6-atom Zn cluster on the bare TiN(100) surface, energetically best arrangement flat on the substrate by r2SCAN+rVV10 -> minimum Zn–Zn distance within the cluster 2.52 angstrom, nearest-neighbor distance to a surface N atom 2.14 angstrom, Bader charge transfer from the cluster to the support (positive when the cluster loses electrons) -0.11 e, μ_spin(cluster), Hirshfeld 0.0 μ_B, cluster/support interaction energy with the isolated cluster kept at its adsorbed geometry (positive for attraction) 5.81 eV